DFT results

At the rev-vdW-DF2 level, the reaction CoCl* + H* → Co* + HCl* on Si-terminated CoSi2(111) shows a length of the breaking Co-Cl bond in the transition state of 3.94 Å, a TS Cl···H distance (bond formation) of 1.53 Å, a magnitude of the imaginary frequency at the transition state in the rigid-slab approximation of 661 cm^-1, a total net Bader charge of the adsorbed species in the TS geometry of -0.57 e and a change in forward activation energy on including zero-point energy of -0.11 eV.
According to rev-vdW-DF2, the reaction Co(tmeda)Cl2* + SiH3* → Co(tmeda)Cl* + SiH3Cl* on Co/Si-terminated CoSi(100) (tmeda: tetramethylethylenediamine) (remark: the barrier may be far too high, as the path may not begin at the reactant's lowest pose) has a length of the breaking Co-Cl bond in the transition state of 2.76 Å, a TS Cl···Si distance (bond formation) of 3.03 Å, a magnitude of the imaginary frequency at the transition state in the rigid-slab approximation of 116 cm^-1, a total net Bader charge of the adsorbed species in the TS geometry of -0.58 e and a change in forward activation energy on including zero-point energy of -0.01 eV.